Calculated properties

At the DFT (r2SCAN) level, Sr2Au2Al3 (C2/m) shows a calculated electronic band gap of 0.00 eV. According to DFT (r2SCAN), Li2P2Se6 (C2/m) has an energy separation ΔE to the next valence band of 0.24 eV.